DFT results

compound  case  theory  remark  result
amorphous In-Ga-Zn oxide (In:Ga:Zn = 3:1:2)  O atom (bonded to 3 In and 1 Zn; 3.46 Å from the defect) at an O vacancy holding one H (charge +1; as H on metal; the missing O was bonded to 1 In, 1 Ga and 2 Zn; nearest metals Zn at 2.0 Å, Zn at 2.0 Å, In at 2.5 Å, Ga at 2.9 Å and Ga at 3.2 Å)  HSE06 on r2SCAN geometries  such values missed their lab check; a learned potential made the glass  ¹⁷O quadrupolar coupling constant C_Q -2.47 MHz
amorphous 1:3:2 indium-gallium-zinc oxide  O atom (bonded to 2 In, 1 Ga and 1 Zn; 3.68 Å from the defect) at interstitial H (charge +1; as a hydroxyl; nearest metals Zn at 2.5 Å, In at 2.5 Å, Ga at 2.5 Å, Zn at 2.6 Å and In at 2.7 Å)  r²SCAN  such values missed their lab check; a learned potential made the glass  ¹⁷O quadrupolar coupling constant C_Q -2.97 MHz; asymmetry parameter of the nuclear quadrupole interaction 0.73
amorphous In-Ga-Zn oxide (In:Ga:Zn = 2:2:1)  O atom (bonded to 1 In, 1 Ga and 1 Zn at 1.87 to 2.19 Å), defect-free, quenched sample 4  HSE06 on r2SCAN geometries  such values missed their lab check; a learned potential made the glass  ¹⁷O quadrupolar coupling constant C_Q 4.49 MHz
amorphous 5:1:3 indium-gallium-zinc oxide  O atom (of a hydroxyl; neighbours Zn at 2.07 Å (which has 4 O), In at 2.19 Å (6 O), In at 2.29 Å (6 O); H at 0.987 Å; 0.99 Å from the defect) at interstitial H (charge -1; as a hydroxyl; nearest metals Zn at 2.4 Å, Zn at 2.4 Å, In at 2.7 Å, In at 2.7 Å and Ga at 2.7 Å)  r²SCAN  such values missed their lab check; a learned potential made the glass; it may ionize in a larger cell; metals trap two of the electrons, and in HSE06 such forms are almost never as stable as charge +1  ¹⁷O quadrupolar coupling constant C_Q -4.74 MHz; asymmetry parameter of the nuclear quadrupole interaction 0.56
amorphous Ga2O3  O atom (bonded to 4 Ga; 3.04 Å from the defect) at interstitial H (charge -1; as H on metal; nearest metals Ga at 1.5 Å, Ga at 3.0 Å, Ga at 3.1 Å, Ga at 3.1 Å and Ga at 3.2 Å)  HSE06 on r2SCAN geometries  such values missed their lab check; a learned potential made the glass; usually not the lowest form at this charge  ¹⁷O quadrupolar coupling constant C_Q 4.38 MHz
amorphous 5:1:6 indium-gallium-zinc oxide  O atom (bonded to 4 Zn; 3.12 Å from the defect) at interstitial H (charge +1; as a hydroxyl; nearest metals Zn at 2.6 Å, Zn at 2.6 Å, In at 2.6 Å, Zn at 2.8 Å and Zn at 2.8 Å)  LAK on r2SCAN geometries  such values missed their lab check; a learned potential made the glass; includes a lasting rearrangement of the glass  ¹⁷O quadrupolar coupling constant C_Q -3.67 MHz
amorphous InGaZnO4 of low density (5.24 g/cm³)  O atom (bonded to 2 In, 1 Ga and 1 Zn at 1.87 to 2.27 Å), defect-free, quenched sample 4  LAK on r2SCAN geometries  such values missed their lab check; a learned potential made the glass  ¹⁷O quadrupolar coupling constant C_Q -2.92 MHz
amorphous 4:1:1 indium-gallium-zinc oxide  O atom (bonded to 2 In, 1 Ga and 1 Zn; 3.59 Å from the defect) at interstitial H (charge +1; as a hydroxyl; nearest metals Ga at 2.4 Å, In at 2.6 Å, In at 2.6 Å, In at 2.9 Å and Ga at 3.2 Å)  r²SCAN  such values missed their lab check; a learned potential made the glass  ¹⁷O quadrupolar coupling constant C_Q 1.87 MHz; asymmetry parameter of the nuclear quadrupole interaction 0.06
amorphous In-Ga oxide (In:Ga = 1:1)  O atom (bonded to 2 In and 1 Ga at 1.83 to 2.24 Å), defect-free, quenched sample 4  r2SCAN with semicore states  such values missed their lab check; a learned potential made the glass  ¹⁷O quadrupolar coupling constant C_Q 3.77 MHz
amorphous 3:2:1 indium-gallium-zinc oxide  O atom (bonded to 2 In and 1 Ga; 2.61 Å from the defect) at an O vacancy (charge +2; the missing O was bonded to 3 In and 1 Ga; nearest metals In at 2.1 Å, In at 2.5 Å, In at 2.5 Å, Ga at 2.8 Å and Ga at 3.7 Å)  LAK on r2SCAN geometries  such values missed their lab check; a learned potential made the glass  ¹⁷O quadrupolar coupling constant C_Q 5.52 MHz
amorphous 3:1:1 indium-gallium-zinc oxide  O atom (bonded to 2 In, 1 Ga and 1 Zn at 1.89 to 2.39 Å), pristine structure from quench run 1  r²SCAN  such values missed their lab check; a learned potential made the glass  ¹⁷O quadrupolar coupling constant C_Q -3.45 MHz; asymmetry parameter of the nuclear quadrupole interaction 0.78
amorphous 4:2:3 indium-gallium-zinc oxide  O atom (neighbours Ga at 1.81 Å (which has 4 O), Ga at 1.85 Å (4 O), Zn at 2.13 Å (4 O), In at 2.35 Å (6 O); 3.1 Å from the defect) at an O vacancy (charge +2; the missing O was bonded to 1 In, 1 Ga and 2 Zn; nearest metals Zn at 2.3 Å, Zn at 2.3 Å, Ga at 2.9 Å, Ga at 3.2 Å and In at 3.7 Å)  HSE06 on r2SCAN geometries  such values missed their lab check; a learned potential made the glass; includes a lasting rearrangement of the glass  ¹⁷O quadrupolar coupling constant C_Q -3.56 MHz; asymmetry parameter of the nuclear quadrupole interaction 0.14
amorphous 1:1:4 indium-gallium-zinc oxide  O atom (bonded to 1 In, 1 Ga and 2 Zn; 3.86 Å from the defect) at interstitial H (charge -1; as a hydroxyl; nearest metals In at 2.5 Å, Zn at 2.7 Å, Zn at 2.7 Å, Zn at 2.7 Å and Zn at 2.7 Å)  LAK on r2SCAN geometries  such values missed their lab check; a learned potential made the glass; metals trap two of the electrons, and in HSE06 such forms are almost never as stable as charge +1; includes a lasting rearrangement of the glass  ¹⁷O quadrupolar coupling constant C_Q -3.45 MHz
amorphous indium zinc oxide with an atomic In:Zn ratio of 1:5  O atom (bonded to 1 In and 3 Zn at 1.99 to 2.12 Å), pristine structure from quench run 1  LAK on r2SCAN geometries  such values missed their lab check; a learned potential made the glass  ¹⁷O quadrupolar coupling constant C_Q -3.49 MHz
amorphous In-Zn oxide (In:Zn = 1:3)  O atom (bonded to 1 In and 3 Zn at 1.92 to 2.24 Å), defect-free, quenched sample 3  r²SCAN  such values missed their lab check; a learned potential made the glass  ¹⁷O quadrupolar coupling constant C_Q 2.60 MHz; asymmetry parameter of the nuclear quadrupole interaction 0.81
amorphous indium gallium oxide with an atomic In:Ga ratio of 3:1  O atom (neighbours Ga at 1.88 Å (which has 5 O), In at 2.13 Å (4 O), In at 2.15 Å (7 O); 3.18 Å from the defect) at interstitial H (charge -1; as H on metal; nearest metals In at 1.8 Å, In at 2.0 Å, Ga at 3.3 Å, Ga at 3.4 Å and Ga at 3.5 Å)  LAK on r2SCAN geometries  such values missed their lab check; a learned potential made the glass; usually not the lowest form at this charge; includes a lasting rearrangement of the glass  ¹⁷O quadrupolar coupling constant C_Q 4.67 MHz; asymmetry parameter of the nuclear quadrupole interaction 0.27